DFT results

crystal; case; method; remark; result
amorphous SiO2 with 4.1 OH per nm²; "bis(cyclopentadienyl)dihydridomolybdenum adsorbed on a full inhibitor layer of (dimethylamino)trimethylsilane (bound by SiMe3(NMe2) + H* → SiC3H9* + C2H7N; 2.8 per nm²), less one molecule per cell,, 1.45 nm² cell"; transition-state theory on HSE06-D3(BJ)//r2SCAN+rVV10; "not checked against measurements; one patch of a glass that a learned potential made; the slab has a lower form; with estimated vibrations"; "Arrhenius desorption activation energy of the intact molecule at 250 °C 0.69 eV; 150 °C rate constant for desorption as the intact molecule, as log10(k/s⁻¹) 8.8; 250 °C rate constant for desorption as the intact molecule, as log10(k/s⁻¹) 10.4; 350 °C rate constant for desorption as the intact molecule, as log10(k/s⁻¹) 11.4"
a-Si₃N₄ slab terminated by NH₂ (4.3 nm⁻²) and NH (4.3 nm⁻²); dichlorobis(cyclopentadienyl)hafnium adsorbed, supercell area of 1.16 nm²; transition-state theory on optB88-vdW//r2SCAN+rVV10; "not checked against measurements; one patch of a glass that a learned potential made; the reference surface relaxed to a lower form; the slab has a lower form"; "Arrhenius desorption activation energy of the intact molecule at 250 °C 0.97 eV; 150 °C rate constant for desorption as the intact molecule, as log10(k/s⁻¹) 6.2; 250 °C rate constant for desorption as the intact molecule, as log10(k/s⁻¹) 8.4; 350 °C rate constant for desorption as the intact molecule, as log10(k/s⁻¹) 9.9; 450 °C rate constant for desorption as the intact molecule, as log10(k/s⁻¹) 11.0"
clean W(110); "HfI4 adsorbed on a full inhibitor layer of aniline (bound by aniline → C6H6N* + ½ H2; 2.0 per nm²), supercell area of 1.48 nm²"; transition-state theory on optB88-vdW//r2SCAN+rVV10; "not checked against measurements; the inhibitors move aside, over an unknown barrier; with estimated vibrations"; "Arrhenius desorption activation energy of the intact molecule at 250 °C 2.68 eV; 150 °C rate constant for desorption as the intact molecule, as log10(k/s⁻¹) -13.1; 250 °C rate constant for desorption as the intact molecule, as log10(k/s⁻¹) -7.0; 350 °C rate constant for desorption as the intact molecule, as log10(k/s⁻¹) -2.9"